{"compound": "potassium hexafluoroantimonate", "space_group": "P-31c", "method": "r2SCAN", "volume [Å³/atom]": 18.6}
{"compound": "AuErGe", "space_group": "P63mc", "method": "PBE", "volume [Å³/atom]": 20.8}
{"compound": "SmTlS2", "space_group": "R-3m", "method": "vdW-DF-cx", "density [g/cm³]": 6.58, "energy above competing phases [meV/atom]": -10}
{"compound": "copper molybdate-III", "space_group": "P-1", "method": "r2SCAN", "largest atomic moment [μB]": 0.66, "magnetisation [T]": 0.00, "lead of parallel spins over the best other order [meV per magnetic atom]": -19}
{"compound": "Ta2Mn5O12", "space_group": "R-3", "method": "r2SCAN", "formation energy [eV/atom]": -2.43}
{"compound": "RhLa2", "space_group": "Pnma", "method": "PBE", "density [g/cm³]": 7.38, "energy above competing phases [meV/atom]": 27, "cohesive energy [eV/atom]": 5.27, "states at Fermi level [per eV per atom]": 1.01}
{"compound": "zircon-type titanium orthosilicate", "method": "r2SCAN", "volume [Å³/atom]": 9.7}
{"compound": "Tl2CsF3", "space_group": "P31", "method": "r2SCAN", "formation energy [eV/atom]": -2.19}
{"compound": "Ag3FeCl6", "space_group": "P21/c", "method": "r²SCAN+rVV10", "volume [Å³/atom]": 21.0}
{"compound": "LiMnPO4", "space_group": "Pna21", "experiment": "LiMnPO4 (lithiophilite, olivine type, Pnma): density = 3.44 g/cm³ (calculated from X-ray cell)", "method": "r²SCAN+U", "density [g/cm³]": 2.97, "energy above competing phases [meV/atom]": 27}
{"compound": "TaSCl", "space_group": "R3m", "method": "rev-vdW-DF2", "magnetic moment [μB/atom]": 0.00}
{"compound": "Fe2Li5Si2O9", "space_group": "C2/m", "method": "r²SCAN+U", "computed band gap [eV]": 1.41}